1. SrNi$_{2}$Ge (Pmmn): DFT-r2SCAN volume 19.1 Å³ per atom
2. Bi$_{4}$ZnSi$_{3}$O$_{13}$ (P6$_{3}$): DFT-r2SCAN volume 13.1 Å³ per atom
3. Cu$_{3}$MoO$_{6}$ (Pa$\bar{3}$): DFT-r2SCAN volume 11.6 Å³ per atom
4. Sc2CSe (R-3m): DFT-r2SCAN volume 16.3 Å³ per atom
5. ZnPt2S3 (I-4m2): DFT-HSE06 volume 19.1 Å³ per atom
6. ZnAl$_{2}$GeSb$_{4}$ (I$\bar{4}$2m): HSE06+D3 volume 27.7 Å³ per atom
7. Sn$_{3}$O$_{4}$ (P2$_{1}$/c): HSEsol volume 15.9 Å³ per atom
8. LiBe$_{2}$AlS$_{4}$ (Pna2$_{1}$): DFT-r2SCAN volume 16.8 Å³ per atom
9. Ca$_{4}$DyO$_{5}$ (I4/m): DFT-HSE06 volume 13.7 Å³ per atom
10. Cd$_{2}$HfO$_{4}$ (Pnma): DFT-r2SCAN volume 12.9 Å³ per atom
11. ordered Ba$_{0.75}$Sr$_{0.25}$O (R3m): DFT-HSE06 volume 20.3 Å³ per atom
12. Zn$_{3}$In$_{2}$VO$_{8}$F (Cmc2$_{1}$): DFT-HSE06 volume 11.7 Å³ per atom
13. RbMnP (P4/nmm): r²SCAN+rVV10 volume 24.1 Å³ per atom
14. Mg$_{2}$Fe$_{3}$Si$_{3}$N$_{8}$ (P$\bar{4}$): DFT-r2SCAN volume 10.7 Å³ per atom
15. HgZn$_{2}$Se$_{3}$ (Imm2): DFT-r2SCAN volume 24.8 Å³ per atom
16. SnGe$_{2}$N$_{2}$ (Cmc2$_{1}$): DFT-r2SCAN volume 17.9 Å³ per atom
17. Ga$_{4}$Ge$_{2}$As$_{4}$H$_{5}$BrCl$_{4}$ (P3m1): r²SCAN+rVV10 volume 21.7 Å³ per atom
18. BaCaYInTe$_{4}$ (P2/m): DFT-r2SCAN volume 36.2 Å³ per atom
19. Ruddlesden-Popper Ca$_{3}$Ti$_{2}$O$_{7}$: HSEsol volume 11.6 Å³ per atom
20. PrFeO$_{4}$ (C2/c): DFT-r2SCAN volume 12.1 Å³ per atom
21. BeAlB (F$\bar{4}$3m): r²SCAN+rVV10 volume 10.1 Å³ per atom
22. Pb$_{3}$BiAuS$_{5}$ (Cm): rev-vdW-DF2 volume 25.2 Å³ per atom
23. KMg$_{2}$BiSe (Cmcm): r²SCAN+rVV10 volume 30.3 Å³ per atom
24. HfPt$_{2}$ (Fm$\bar{3}$m): DFT-r2SCAN volume 19.9 Å³ per atom
25. Co7Ni (P-6m2): DFT-r2SCAN volume 10.6 Å³ per atom
26. ZnGaPS (P3m1): DFT-r2SCAN volume 20.0 Å³ per atom
27. CsGaOCl$_{2}$ (Pbcm): DFT-HSE06 volume 28.0 Å³ per atom
28. La$_{3}$Al$_{5}$O$_{12}$ garnet: DFT-HSE06 volume 11.9 Å³ per atom
29. InSb$_{3}$S$_{6}$ (Cmc2$_{1}$): HSE06+D3 volume 24.3 Å³ per atom
30. ScCoB$_{2}$ (Cmcm): DFT-r2SCAN volume 10.0 Å³ per atom
31. Cs$_{2}$Ag$_{2}$Cu$_{2}$TaVTe$_{8}$ (P2$_{1}$): r²SCAN+rVV10 volume 32.8 Å³ per atom
32. Ir$_{2}$InP (Pmmn): DFT-r2SCAN volume 16.6 Å³ per atom